Calculated properties

When B2 PdAl (space group Pm-3m) (at 20 GPa) is calculated with MEAM (force field) (remark: without LO-TO splitting), the top zone-centre optical mode is 309 cm^-1.
When monoclinic ZrPt7Si5Ge3 (space group No. 6) is calculated with DFT-PBEsol, the mean density of states in a window of roughly ±0.4 eV centred on EF is 0.318 states/eV per atom.
We ran SevenNet-0 (machine-learned potential) on tetragonal La2AlNiO6 (space group No. 123) (+0.5% biaxial strain in the (001) plane) and found that its energy relative to the unstrained structure is 0.527 meV/atom and its direction-averaged in-plane stress σip (positive for tension) is 1.474 GPa.
When rhombohedral InGaAl3N5 (space group No. 160) is calculated with DFT (r2SCAN), the effective mass of electrons is 0.25 mₑ.